Computed values

TlHIBr in Ima2, orthorhombic by hybrid DFT (HSE06) (remark: doubtful: it includes the strain energy of another functional's geometry) → enthalpy of mixing ΔH_mix from the I4/mcm end members TlHBr₂ and TlHI₂ -6.220 meV atom⁻¹